First-principles data

We ran MACE-MPA-0 (machine-learned potential) on thortveitite-type indium digermanate (space group C2/m) ((100) biaxial strain, ε = -2.4%) and found that its energy relative to the unstrained cell is 8.641 meV/atom and its mean in-plane stress, positive in tension is -4.327 GPa.

We ran GFN1-xTB (tight binding) on Sn<sub>4</sub>Si<sub>3</sub>Ge (space group P3m1) ((0001) biaxial strain, ε = -0.75%) and found that its energy relative to the unstrained cell is 1.124 meV/atom and its mean in-plane stress, positive in tension is -0.868 GPa.

When CdMgSeTe (space group R3m) (biaxially strained by +2% in the (10-10) plane, cell otherwise fixed) is calculated with r²SCAN, the energy relative to the unstrained cell is 6.853 meV/atom and the mean in-plane stress, positive in tension is 1.834 GPa.

We ran SevenNet-l3i5 (machine-learned potential) on CaCuFeGe2 (space group I-4m2) (+2.4% biaxial strain in the (001) plane) (remark: not the ground state) and found that its energy relative to the unstrained cell is 5.776 meV/atom and its mean in-plane stress, positive in tension is 2.127 GPa.